{"formula": "MgZn2S3(100) surface", "sg": "Cmc21", "xc": "the study of adsorption in HSE06 (starting from r2SCAN's structures)", "adsorption energy of H by HSE06 [eV]": 1.93}
{"formula": "Rb2HgSnSe4(110) surface", "sg": "I-42m", "xc": "the study of adsorption in HSE06 (starting from r2SCAN+rVV10's structures)", "adsorption energy of H by HSE06 [eV]": 0.97}
{"formula": "Ti6N5(131) surface", "sg": "C2/m", "xc": "the study of adsorption in HSE06 (starting from r2SCAN's structures)", "adsorption energy of H by HSE06 [eV]": -0.55, "adsorption energy of Cl by HSE06 [eV]": -2.11, "adsorption energy of H less that of Cl by HSE06 [eV]": 1.56}
{"formula": "Cr5SiB2(001) surface", "sg": "I4/mcm", "xc": "the study of adsorption in HSE06 (starting from r2SCAN's structures)", "adsorption energy of H by HSE06 [eV]": -0.40, "adsorption energy of N by HSE06 [eV]": -1.78, "adsorption energy of H less that of N by HSE06 [eV]": 1.38}